monoclinic SnPbGe2Se4 (No. 6) by LDA (remark: doubtful) -> conduction-band effective mass 0.20 m_0
triclinic Al3InGa2As6 (No. 1) by LAK (remark: doubtful) -> conduction-band effective mass 0.12 m_0
monoclinic MgCd4ZnSe3S3 (No. 6) by BLYP -> conduction-band effective mass 0.13 m_0
triclinic InAlSO2 (No. 1) by GGA-PBEsol -> conduction-band effective mass 0.25 m_0
monoclinic ordered Si1.5Ge1.5N4 (No. 5) by GGA-PBEsol -> conduction-band effective mass 0.37 m_0
W2S3Te (Pmn21) by PBE+D3(BJ) (remark: doubtful) -> conduction-band effective mass 0.53 m_0
rhombohedral GeSb2Se4 (No. 160) by r²SCAN (remark: doubtful) -> conduction-band effective mass 0.19 m_0
monoclinic SnGe3Si8 (No. 5) by GLLB-SC -> conduction-band effective mass 0.28 m_0
monoclinic ZnSiO3 (zinc metasilicate) (No. 12) by AM05 -> conduction-band effective mass 0.31 m_0
monoclinic ordered Bi2Se1.5S1.5 (No. 10) by PBE+D3(BJ) -> conduction-band effective mass 0.15 m_0
rhombohedral ordered Mg0.4Hg0.2Zn0.4Te (No. 160) by RPBE -> conduction-band effective mass 0.09 m_0
W2SeTe3 (Pmm2) by GLLB-SC -> conduction-band effective mass 0.51 m_0
Sn2GeCSi4O16 (C2) by revTPSS -> conduction-band effective mass 0.68 m_0
monoclinic AgCrP2Se6 (No. 5), 2D sheet, 1 layer by GGA-PBE -> conduction-band effective mass 0.55 m_0
otavite (CdCO3) (R-3c) by PBE+D3(BJ) -> conduction-band effective mass 0.59 m_0
rhombohedral YGaAl2O6 (No. 155) by GGA-PBEsol -> conduction-band effective mass 0.36 m_0
HfZrGeSiO8 (I-4) by LAK -> conduction-band effective mass 4.83 m_0
triclinic ordered Ta0.5Nb0.5SbO5 (No. 1) by mBJ -> conduction-band effective mass 0.92 m_0
MoSeTe (Pmma), sheet, 1 layer by LDA -> conduction-band effective mass 0.60 m_0
Ta2Se5 (Pmmn), sheet, 2 layers by PBE+D3(BJ) -> conduction-band effective mass 0.35 m_0
monoclinic ordered Ge0.375Si0.625 (No. 8) by AM05 (remark: doubtful) -> conduction-band effective mass 0.27 m_0
monoclinic ordered Cd0.75Hg0.25Se0.25S0.75 (No. 6) by r²SCAN -> conduction-band effective mass 0.10 m_0
monoclinic ordered ScTa0.5Nb0.5O4 (No. 3) by r²SCAN -> conduction-band effective mass 2.00 m_0
trigonal Ga3B3As5N (No. 157) by GGA-PBEsol -> conduction-band effective mass 0.36 m_0
tetragonal NaAg2CuI4 (No. 111) by GGA-PBE -> conduction-band effective mass 0.21 m_0
BiSbSeTe2 (P21/m), sheet, 2 layers by PBE+D3(BJ) -> conduction-band effective mass 0.09 m_0
trigonal Cd4MgZnSe2Te4 (No. 156) by GGA-PBE -> conduction-band effective mass 0.08 m_0
monoclinic ordered SnSe0.75S1.25 (No. 8) by PBE+D3 -> conduction-band effective mass 0.44 m_0
monoclinic ordered Al0.75Ga0.25P0.125As0.875 (No. 8) by GGA-PBE -> conduction-band effective mass 0.10 m_0
α-mercury diiodide (No. 137), 2D sheet, 3 layers by LDA -> conduction-band effective mass 0.26 m_0
rhombohedral ordered In0.6Ga0.4P0.6As0.4 (No. 160) by r2SCAN+D3(BJ) -> conduction-band effective mass 0.07 m_0
trigonal ZrSSe (No. 156), 2D sheet, 1 layer by r2SCAN+D3(BJ) -> conduction-band effective mass 0.47 m_0